compound & symmetry & case & functional & remark & WF [eV] \\
\hline
Mg$_3$Zr$_4$ & I4/mmm, #139 & (001) surface, 16.9 Å film & DFT (LDA) & - & 3.44 \\
InSbGeTe$_4$ & - & $\mathrm{Zn_{In}}$ defect in a sheet, 1 in 4 & DFT-PBEsol & doubtful & 4.80 \\
zeta-Ti$_4$N$_3$ & - & (11$\bar{2}$0) surface, 7.4 Å film & DFT-HSE06 & - & 2.90 \\
Ti$_4$RhPd & P4/mmm, #123 & (110) surface, 8.6 Å film & r2SCAN+D3(BJ)-ATM & - & 4.16 \\
SrMgGa$_4$ & P$\bar{6}$m2, #187 & (11$\bar{2}$0) surface, 11.0 Å film & DFT-HSE06 & - & 3.58 \\
W$_8$Cr & I4/mmm, #139 & (110) surface, 13.2 Å film & DFT-HSE06 & - & 5.03 \\
NbF$_4$ & I4/mmm, #139 & freestanding sheet, 2 layers & r2SCAN+rVV10 & - & 5.20 \\
NbFeNi$_2$ & I4/mmm, #139 & (100) surface, 5.4 Å film & DFT-r2SCAN & - & 4.36 \\
cubic BP & - & (110) surface, 4.8 Å film & DFT (LDA) & - & 6.01 \\
Mo$_2$ReSSe$_5$ & Cm, #8 & freestanding sheet, 2 layers & optB88-vdW & - & 4.14 \\
La3Bi2Se & - & (10-10) film, about 12 Å thick (on the ordered crystal's own axes) & DFT (LDA) & - & 3.40 \\
Ca5Pd4Ag & P4/mmm & (101) surface, 3.4 Å film & DFT-PBEsol & - & 3.12 \\
MoRu$_4$Al$_3$ & I4/mmm, #139 & (100) surface, 6.4 Å film & DFT-PBEsol & - & 4.93 \\
NbWS2Te2 & Cm & sheet, 1 layer & r2SCAN+D3(BJ) & doubtful & 5.07 \\
RuPt$_4$Pd$_3$ & I4/mmm, #139 & (100) surface, 9.7 Å film & mBEEF & - & 5.40 \\
Ag$_3$Cu$_7$ & P4/mmm, #123 & (110) surface, 8.0 Å film & HSE12s & - & 4.38 \\
HfIrGe & Pnma, #62 & (100) surface, 9.7 Å film & BEEF-vdW & - & 3.55 \\
Rh$_5$Pt$_2$ & I4/mmm, #139 & (001) surface, 13.4 Å film & DFT-r2SCAN & - & 5.59 \\
Zr$_3$NbPd$_2$ & - & (110) thin film, about 10 Å thick ({110} on the underlying cubic axes) & HISS & - & 3.99 \\
Pd$_2$Ni & Immm, #71 & (001) surface, 12.2 Å film & DFT-HSE06 & - & 4.21 \\
B2 YbIr & - & (110) surface, 13.9 Å film & N12 & - & 3.21 \\
Au$_3$AgIn$_5$ & I$\bar{4}$m2, #119 & (100) surface, 9.2 Å film & vdW-DF3-opt2 & - & 4.43 \\
VWRu & - & (100) thin film, about 8 Å thick, with Fe for the outermost Ru & DFT (LDA) & - & 3.62 \\
ScNi$_2$P$_2$ & I4/mmm, #139 & (100) surface, 3.7 Å film & mTASK & - & 3.62 \\